Formula	Space group	Functional	Bulk modulus K [GPa]
LaZn	Pm-3m	DFT-PBE	48